Simulation summary

Calculations on Hf on Ga's site near the interface of amorphous HfO2 on amorphous InGa3Zn2O8 (2.8 Å into the amorphous InGa3Zn2O8 from interface 1) with HISS (remark: one site in one model; shallow levels aren't counted; includes a wider rearrangement of the stack) yield a thermodynamically stable charge state for all Fermi levels in the gap of amorphous InGa$_{3}$Zn$_{2}$O$_{8}$ of 1 e.